DFT results

formula	case	method	remark	isotropic ¹⁴N hyperfine coupling a [MHz]	axial ¹⁴N hyperfine coupling b (A∥ = a + 2b) [MHz]	quadrupole coupling eQVzz/h of ¹⁴N [MHz]	field-gradient asymmetry η	net spin on the atom (in its Voronoi cell) [electrons]	net s spin on the atom (in its PAW sphere) [electrons]
beta-silicon nitride	point defect N(i), charge -2, spin 1/2, about C1 symmetry, nucleus: N with 3 Si at 1.70 to 1.86 Å, 2.07 Å from the atom with the most spin	HSE06	this charge is never the stable one	11.7	19.5	0.48	0.48	0.352	0.009